| formula | space group | case | theory | remark | result |
|---|---|---|---|---|---|
| (11-20)-oriented InAl$_2$BAs$_4$ surface | R3m, #160 | film thickness 5.9 Å | HSE06 | - | computed band gap 0.58 eV |
| NbRu$_2$NiAl$_2$ intermetallic | Amm2, #38 | (010)-oriented surface, film thickness 4.2 Å | r²SCAN | - | vacuum work function 4.62 eV |
| Hf$_3$Ta$_2$Ge$_3$ (hafnium tantalum germanide) | P6$_3$/mcm, #193 | tin on the germanium site ($\mathrm{Sn_{Ge}}$), 1 of 12 replaced | HSE06 | - | density of electronic states g(E) within roughly 0.4 eV on either side of the Fermi level 0.414 states/eV per atom |
| Ti$_3$GeN$_2$ | P6$_3$/mmc, #194 | - | r²SCAN | - | cell parameter a 3.000 Å; unit-cell edge length c 17.86 Å |
| ordered Ga$_{0.5}$Al$_{0.5}$P$_{0.75}$Sb$_{0.25}$ | Amm2, #38 | - | HSE06 | - | computed width of the largest electronic gap close to E$_F$ 0.891 eV; computed electronic gap between occupied and empty levels 0.891 eV |
| RhPd2Cu5 | I4/mmm | - | HSE06 | - | computed band gap 0.00 eV |
| CaScSe$_2$ (calcium scandium selenide) | P4/nmm, #129 | - | rVV10 | - | density of electronic states g(E) within roughly 0.4 eV on either side of the Fermi level 0.425 states/eV per atom |
| KTlCl$_2$ (potassium thallium chloride) | R3m, #160 | - | HSE06 | - | formation energy from the elements -1.56 eV atom⁻¹ |
| MgY2Pd3Al4 | P-4m2 | neutral Al vacancy (site 3 of 3), 30-atom cell, from the pure elements | HSE06 | doubtful: it includes the strain energy of another functional's geometry | defect formation energy 0.59 eV |
| Mg$_3$Cd$_3$S$_2$Se$_4$ | P3m1, #156 | arsenic on the sulfur site ($\mathrm{As_{S}}$) (next to 4 Mg), 1 of 8 replaced | WC | - | total magnetization of the cell 1 μ_B; largest atomic spin magnetic moment 0.532 μ_B |
| Ru$_5$PdGa$_6$ intermetallic | Immm, #71 | (001)-oriented surface, film thickness 19.1 Å | HSE06 | doubtful: it includes the strain energy of another functional's geometry | surface formation energy 2.06 J m⁻² |
| CaPtP (calcium platinum phosphide) | Pmc2$_1$, #26 | neutral phosphorus monovacancy ($\mathrm{V_{P}}$) (site 2 of 2), relative to the pure elements, supercell of 24 atoms | r²SCAN-L | doubtful: it includes the strain energy of another functional's geometry | defect formation energy 2.74 eV |
| kesterite Cu2ZnGeS4 | - | Pt_{Zn} center, 1 in every 5 substituted | LDA | doubtful: it includes the strain energy of another functional's geometry | energy of substitution 2.32 eV |
| TiW$_7$ intermetallic | P4/mmm, #123 | hafnium on the titanium site ($\mathrm{Hf_{Ti}}$), 1 of 4 replaced | HSE06 | - | density of electronic states g(E) within roughly 0.4 eV on either side of the Fermi level 0.342 states/eV per atom |
| Fe$_5$Co$_4$Ge (iron cobalt germanide) | C2/m, #12 | (100)-oriented surface, film thickness 11.5 Å | PBEsol | - | vacuum work function 4.48 eV |
| FrNa2LiCu2P2 | C2/m | - | HSE06 | - | computed band gap 1.46 eV |